Computed values

With r2SCAN with spin–orbit coupling, we obtain for CuAu-ordered GaInP2 (P-4m2) a undoped carriers of each sign (900 K) of 6.7e+15 per cm³.